When Ca2Pt4Al3Ge [#115] is calculated with r²SCAN, the 4p orbital population per Ge atom (occupied states) is 3.0 and the mean energy of the filled germanium 4p states measured from the Fermi level is -3.80 eV.